Computed values

Ni2Si in Pnma, Ta migration by the vacancy mechanism, on Ni's site, paired with a vacancy of Ni, axes b < a < c
functional: PBEsol on r2SCAN geometries
remark: the same calculation in r2SCAN missed its lab check
extrinsic diffusion activation energy (fixed vacancy concentration): 1.47 eV